Computed values

α-quartz SiO<sub>2</sub> (P3<sub>2</sub>21, no. 154), O<sub>i</sub>–O<sub>i</sub> complex, charge 0, spin 1, about C1 symmetry, nucleus: O with 2 Si at 1.61 to 1.62 Å, 2.41 Å from the atom with the most spin
functional: r2SCAN on HSE06 geometries
remark: in a test radical the isotropic part was over 25% off the all-electron value
a<sub>iso</sub>(¹⁷O): -3.71 MHz
uniaxial hyperfine constant b of the oxygen-17 nucleus (A∥ = a + 2b): -1.46 MHz

monoclinic HfO<sub>2</sub> (P2<sub>1</sub>/c, no. 14), As<sub>O</sub>, charge 0, spin 1/2, on the O site with 3 Hf at a mean 2.08 Å, about C1 symmetry, nucleus: O with 4 Hf at 2.13 to 2.33 Å, 2.98 Å from the atom with the most spin
functional: r2SCAN on HSE06 geometries
remark: this charge is never the stable one; in a test radical the isotropic part was over 25% off the all-electron value
a<sub>iso</sub>(¹⁷O): -17.1 MHz
uniaxial hyperfine constant b of the oxygen-17 nucleus (A∥ = a + 2b): -3.66 MHz

α-Al2O3 (R-3c), Fe on Al's site, charge -1, spin 2, about C1 symmetry, nucleus: O with 3 Al at 1.82 to 1.94 Å and 1 Fe at 1.95 Å, 1.95 Å from the atom with the most spin
functional: r2SCAN on HSE06 geometries
remark: in a test radical the isotropic part was over 25% off the all-electron value
a<sub>iso</sub>(¹⁷O): -11.5 MHz
uniaxial hyperfine constant b of the oxygen-17 nucleus (A∥ = a + 2b): -1.96 MHz

bixbyite In2O3 (Ia-3), interstitial F, charge 0, spin 1/2, about C1 symmetry, nucleus: O with 3 In at 2.11 to 2.27 Å and 1 F at 2.26 Å, with the most spin
functional: HSE06
a<sub>iso</sub>(¹⁷O): -51.2 MHz
uniaxial hyperfine constant b of the oxygen-17 nucleus (A∥ = a + 2b): -130 MHz
¹⁷O quadrupole coupling constant: -13.3 MHz
quadrupole asymmetry parameter: 0.12
atomic spin population (Voronoi partitioning): 0.859 electrons
integrated s spin density inside the atomic PAW sphere: 0.013 electrons

GaInO4Zn (P2/m), Tc replacing Ga, Ga and Zn ordered in rows, charge +3, spin 1/2, about Cs symmetry, nucleus: O with 1 Tc at 1.84 Å and 3 In at 2.34 to 2.38 Å, 1.84 Å from the atom with the most spin
functional: DD-PBE0 on HSE06 geometries
a<sub>iso</sub>(¹⁷O): -4.20 MHz
uniaxial hyperfine constant b of the oxygen-17 nucleus (A∥ = a + 2b): -15.9 MHz
¹⁷O quadrupole coupling constant: 2.87 MHz
atomic spin population (Voronoi partitioning): 0.076 electrons

wurtzite ZnO, F<sub>O</sub>–Cu<sub>Zn</sub> complex, charge +1, spin 1/2, about Cs symmetry, nucleus: O with 1 Cu at 1.87 Å and 3 Zn at 1.97 to 2.01 Å, 1.87 Å from the atom with the most spin, mean of 2 alike
functional: PBEsol on HSE06 geometries
a<sub>iso</sub>(¹⁷O): -8.40 MHz
uniaxial hyperfine constant b of the oxygen-17 nucleus (A∥ = a + 2b): -15.6 MHz
¹⁷O quadrupole coupling constant: -1.55 MHz
atomic spin population (Voronoi partitioning): 0.094 electrons

ZrHfO<sub>4</sub> (Pc, no. 7), Cu<sub>Hf</sub>, polar orthorhombic phase, Hf and Zr in alternate (001) planes, charge -1, spin 1, about C1 symmetry, nucleus: O with 1 Cu at 1.93 Å and 2 Zr at 2.04 to 2.16 Å, 1.93 Å from the atom with the most spin
functional: PBEsol on HSE06 geometries
a<sub>iso</sub>(¹⁷O): -22.3 MHz
uniaxial hyperfine constant b of the oxygen-17 nucleus (A∥ = a + 2b): -19.0 MHz
¹⁷O quadrupole coupling constant: -5.64 MHz
atomic spin population (Voronoi partitioning): 0.237 electrons